Simulation summary

## Pd₃TiSc₂ in P2/m, monoclinic
PBEsol+DMFT results
maximum PM-phase persistent d-shell moment: 0.298 Bohr magnetons
highest instantaneous on-site magnetic moment of the d electrons: 1.645 Bohr magnetons
mass enhancement factor: 1.131

## NiScC₂ in P4/nmm, tetragonal
PBEsol+DMFT results
maximum PM-phase persistent d-shell moment: 0.068 Bohr magnetons
highest instantaneous on-site magnetic moment of the d electrons: 1.037 Bohr magnetons
mass enhancement factor: 1.175

## Ni₂Pt₂W in C2/m, monoclinic
PBEsol+DMFT results
maximum PM-phase persistent d-shell moment: 0.098 Bohr magnetons
highest instantaneous on-site magnetic moment of the d electrons: 1.035 Bohr magnetons
mass enhancement factor: 1.239

## PbCuCs₂F₆ in Fm3̄m, cubic
PBEsol+DMFT results
maximum PM-phase persistent d-shell moment: 0.961 Bohr magnetons
highest instantaneous on-site magnetic moment of the d electrons: 0.982 Bohr magnetons

## TiZrCa₂N₄ in P4mm, tetragonal
PBEsol+DMFT results
maximum PM-phase persistent d-shell moment: 0.046 Bohr magnetons
highest instantaneous on-site magnetic moment of the d electrons: 1.354 Bohr magnetons

## Ti₂Hf₂C in P3̄m1, trigonal
PBEsol+DMFT results
maximum PM-phase persistent d-shell moment: 0.165 Bohr magnetons
highest instantaneous on-site magnetic moment of the d electrons: 1.690 Bohr magnetons
mass enhancement factor: 1.175

## Ti₄O in Pm3̄m, cubic
PBEsol+DMFT results
maximum PM-phase persistent d-shell moment: 0.207 Bohr magnetons
highest instantaneous on-site magnetic moment of the d electrons: 1.692 Bohr magnetons
mass enhancement factor: 1.244

## RuSe₂ (ruthenium diselenide) in P4₂/mnm, tetragonal
PBEsol+DMFT results
maximum PM-phase persistent d-shell moment: 0.079 Bohr magnetons
highest instantaneous on-site magnetic moment of the d electrons: 1.466 Bohr magnetons
mass enhancement factor: 1.107

## ZrTaRu2 in P4/mmm
PBEsol+DMFT results
maximum PM-phase persistent d-shell moment: 0.114 Bohr magnetons
highest instantaneous on-site magnetic moment of the d electrons: 1.490 Bohr magnetons
mass enhancement factor: 1.116

## ZnPtRhTa in I4̄m2, tetragonal
PBEsol+DMFT results
maximum PM-phase persistent d-shell moment: 0.000 Bohr magnetons
highest instantaneous on-site magnetic moment of the d electrons: 1.190 Bohr magnetons
mass enhancement factor: 1.026

## RhMnF₆ in R3̄, rhombohedral, with the lattice vectors of CoRhF₆
PBEsol+DMFT results
maximum PM-phase persistent d-shell moment: 3.887 Bohr magnetons
highest instantaneous on-site magnetic moment of the d electrons: 3.934 Bohr magnetons

## PtNiBr₆ in R3̄, rhombohedral
PBEsol+DMFT results
remark: not the ground state
maximum PM-phase persistent d-shell moment: 1.834 Bohr magnetons
highest instantaneous on-site magnetic moment of the d electrons: 1.891 Bohr magnetons

## Ti₃Ge in Pm3̄n, cubic
PBEsol+DMFT results
maximum PM-phase persistent d-shell moment: 0.278 Bohr magnetons
highest instantaneous on-site magnetic moment of the d electrons: 1.669 Bohr magnetons
mass enhancement factor: 1.286

## MoRu in P-6m2
PBEsol+DMFT results
maximum PM-phase persistent d-shell moment: 0.091 Bohr magnetons
highest instantaneous on-site magnetic moment of the d electrons: 1.773 Bohr magnetons
mass enhancement factor: 1.148

## CrIr3 in Pm-3m
PBEsol+DMFT results
maximum PM-phase persistent d-shell moment: 1.074 Bohr magnetons
highest instantaneous on-site magnetic moment of the d electrons: 2.302 Bohr magnetons
mass enhancement factor: 1.767

## ZnPt₄Co in P4/mmm, tetragonal
PBEsol+DMFT results
maximum PM-phase persistent d-shell moment: 1.470 Bohr magnetons
highest instantaneous on-site magnetic moment of the d electrons: 1.827 Bohr magnetons
mass enhancement factor: 2.620